Calculated properties

formula  symmetry  case  theory  result
CaBi$_2$O$_6$  P$\bar{3}$1m  +1% (10$\bar{1}$0) biaxial strain, out-of-plane dimension fixed  PET-MAD-S 1.6+D3(BJ) (machine-learned potential)  strain energy E$_s$ 1.835 meV atom⁻¹; average in-plane normal stress (+ tensile, − compressive) 1.963 GPa
Hf$_4$SnS$_7$Se$_3$  P3m1  +2.4% [11$\bar{2}$0] uniaxial strain, lateral dimensions fixed  rev-vdW-DF2  strain energy E$_s$ 5.025 meV atom⁻¹; uniaxial normal stress (compression negative) 2.960 GPa
Ge$_7$S$_2$SeTe$_4$  R3m  +1.6% (0001) biaxial strain, out-of-plane dimension fixed  DFT-PBEsol  strain energy E$_s$ 4.711 meV atom⁻¹; average in-plane normal stress (+ tensile, − compressive) 2.059 GPa
ZrSiS  P4/nmm  -1% biaxial strain in the (110) plane  DFT-r2SCAN  strain energy E$_s$ 3.466 meV atom⁻¹; average in-plane normal stress (+ tensile, − compressive) -3.264 GPa
Cd$_3$Hg$_2$SSe$_4$  R3m  under uniaxial strain of +2% in the [0001] direction  Stillinger-Weber (force field)  strain energy E$_s$ 2.681 meV atom⁻¹; uniaxial normal stress (compression negative) 1.583 GPa
SnGeSi$_7$C$_3$  Cm  -4.5% (001) biaxial strain, out-of-plane dimension fixed  PET-OMat-S (machine-learned potential)  strain energy E$_s$ 55.93 meV atom⁻¹; average in-plane normal stress (+ tensile, − compressive) -13.56 GPa
Ga$_2$AlAs$_3$  Cmc2$_1$  under uniaxial strain of -1% in the [100] direction  GFN1-xTB (tight binding)  strain energy E$_s$ 0.606 meV atom⁻¹; uniaxial normal stress (compression negative) -0.851 GPa
Ti$_3$Ru$_3$IrPt$_2$Sn$_3$  Imm2  +2.25% [100] uniaxial strain, lateral dimensions fixed  DFT-PBEsol  strain energy E$_s$ 6.787 meV atom⁻¹; uniaxial normal stress (compression negative) 6.088 GPa
Zn$_6$S$_3$Se$_2$Te  R3m  shear strain of +3% between the [0001] and [1$\bar{1}$00] directions  Stillinger-Weber (force field)  strain energy E$_s$ 1.828 meV atom⁻¹; shear stress τ 0.878 GPa
Zr$_4$NbCN$_4$  R3m  +1.2% (0001) biaxial strain  DFT-PBEsol  strain energy E$_s$ 5.139 meV atom⁻¹; average in-plane normal stress (+ tensile, − compressive) 5.898 GPa
NiAs-type barium monoxide  -  -2.4% (11$\bar{2}$0) biaxial strain  CHGNet 0.3.0+D3(BJ) (machine-learned potential)  strain energy E$_s$ 7.701 meV atom⁻¹; average in-plane normal stress (+ tensile, − compressive) -2.422 GPa
In3AlP2Sb2  Amm2  -2% uniaxial strain along [100]  DFT-PBEsol  strain energy E$_s$ 2.671 meV atom⁻¹; uniaxial normal stress (compression negative) -1.501 GPa
4H-germanium  -  +3% [0001] uniaxial strain, lateral dimensions fixed  DFT-r2SCAN  strain energy E$_s$ 9.477 meV atom⁻¹; uniaxial normal stress (compression negative) 4.653 GPa
Ga$_5$As$_2$Sb$_3$  R3m  -0.75% (0001) biaxial strain  CHGNet 0.3.0 (machine-learned potential)  strain energy E$_s$ 0.485 meV atom⁻¹; average in-plane normal stress (+ tensile, − compressive) -0.307 GPa
Rb$_2$Na$_2$Pb$_4$SbAs$_3$  Cm  -1% (001) biaxial strain  SevenNet-l3i5 (machine-learned potential)  strain energy E$_s$ 0.608 meV atom⁻¹; average in-plane normal stress (+ tensile, − compressive) -0.274 GPa
Sr$_5$CaO$_6$  C2/m  -1% (010) biaxial strain  DFT-r2SCAN  strain energy E$_s$ 2.300 meV atom⁻¹; average in-plane normal stress (+ tensile, − compressive) -2.044 GPa
δ-dinickel silicide  -  -2.25% (100) biaxial strain  PET-MAD-S 1.6 (machine-learned potential)  strain energy E$_s$ 11.80 meV atom⁻¹; average in-plane normal stress (+ tensile, − compressive) -7.279 GPa
Y$_2$AgCd  P4/mmm  +3.6% (001) biaxial strain, out-of-plane dimension fixed  MACE-MPA-0 (machine-learned potential)  strain energy E$_s$ 24.67 meV atom⁻¹; average in-plane normal stress (+ tensile, − compressive) 4.041 GPa
copper aluminate  Fd$\bar{3}$m  under uniaxial strain of +0.5% in the [001] direction  CHGNet 0.3.0 (machine-learned potential)  strain energy E$_s$ 0.066 meV atom⁻¹; uniaxial normal stress (compression negative) 0.402 GPa
Rb$_2$KAu$_3$Bi$_2$  R$\bar{3}$m  shear strain of +4.5% between the [0001] and [11$\bar{2}$0] directions  PET-OMat-S (machine-learned potential)  strain energy E$_s$ 1.436 meV atom⁻¹; shear stress τ 0.275 GPa
y-YDS  -  shear strain of +4.5% between the [001] and [010] directions  DFT-r2SCAN  strain energy E$_s$ 6.702 meV atom⁻¹; shear stress τ 3.697 GPa
BaSrLaTaO$_6$  Cm  under uniaxial strain of +3% in the [001] direction  DFT-PBEsol  strain energy E$_s$ 7.068 meV atom⁻¹; uniaxial normal stress (compression negative) 5.063 GPa
Ga2AlB2As5  Cm  +0.5% biaxial strain in the (010) plane  MACE-MPA-0 (machine-learned potential)  strain energy E$_s$ 0.459 meV atom⁻¹; average in-plane normal stress (+ tensile, − compressive) 0.749 GPa
rock-salt CdS  Fm-3m  +1.2% biaxial strain in the (111) plane  SCAN+rVV10  strain energy E$_s$ 1.801 meV atom⁻¹; average in-plane normal stress (+ tensile, − compressive) 1.630 GPa